Q: What does HSE06 ΔSCF on r²SCAN geometries give for an O atom (of a hydroxyl; neighbours In at 2.11 Å (which has 6 O), In at 2.20 Å (6 O), In at 2.33 Å (6 O); H at 0.974 Å; 0.97 Å from the defect) at interstitial H (charge +1; as a hydroxyl; nearest metals In at 2.5 Å, In at 2.6 Å, In at 2.6 Å, In at 3.0 Å and In at 3.4 Å) in amorphous In2O3 (remark: a learned potential made the glass; without the cell's charged background, about 0.2 eV higher per unit of positive charge)?
A: The ΔEB(O 1s) with respect to the pristine-film O average is 2.40 eV.

Q: What does ωB97X-D3(BJ) give for gaseous Hf(OOH)I3?
A: The permanent electric dipole moment (μ) is 2.14 D.